Computed values

Crystal	Symmetry	Functional	Remark	Formation energy [eV/atom]
TiTaP	Pmmn, No. 59	MS-B86bl	doubtful: it includes the strain energy of another functional's geometry	-0.8
ScHf5	P-62m	AM05	doubtful: it includes the strain energy of another functional's geometry	0.0
CsBe4P3	P4/mmm	PBEsol	-	-0.4
SrAlAgSn2	I-4m2, No. 119	r²SCAN+D3(BJ)	-	-0.3